DFT results

[DFT-r2SCAN] Mg2SnSe4 (Pnma): net magnetic moment μ = 0.00 μ_B/atom
[r2SCAN+U, from the elastic constants] lithium nickel vanadate (No. 95): polycrystalline P-wave velocity VP = 7.29 km s⁻¹, shear-wave speed in the polycrystal = 4.08 km s⁻¹, ΘD (elastic) = 631 K
[G0W0 with spin-orbit coupling] barium perchlorate (No. 70): calculated electronic band gap = 10.00 eV
[DFT-r2SCAN] Na2MnCo2 (Immm): V/N = 19.8 Å^3/atom
[r2SCAN with the coupling to phonons] Ga2Ba3Ge2 (No. 71): electronic heat capacity coefficient calculated with r2SCAN, after any correction for spin-orbit interaction = 7.58 mJ/(mol K²)
[DFT-r2SCAN] Ga5Rh6Ni (No. 71): bulk modulus = 214 GPa
[DFT-r2SCAN] CdZn4Te4S (I-4), carriers: holes, per-atom: 0.1: r2SCAN superconducting transition temperature at a doping of 0.1 holes per atom = 0.3 K, Tc (anisotropic, r2SCAN, 0.1 holes/atom) = 0.3 K, electron-phonon coupling strength calculated with r2SCAN at a hole concentration of 0.1 per atom = 0.39, ω_log (r2SCAN, 0.1 holes/atom) = 9.0 meV
[DFT-r2SCAN] V3Ca2O8 (No. 12): mean free path above which phonons carry half of the heat at 300 K (Boltzmann transport, r²SCAN) = 24.9 nm, relative weight of four-phonon processes in the scattering of heat-conducting phonons at 300 K (r2SCAN Boltzmann transport) = 4.5 %